Calculated properties

According to HSE06+D3, a nanosheet of In2Ca2S5 (bilayer, parallel stacking, S above subsurface S) has a computed smallest direct gap of 1.790 eV and a binding energy of the two layers of 0.197 J/m².
According to HISS, a nanosheet of Ga2Mg2S5 has a computed smallest direct gap of 3.083 eV.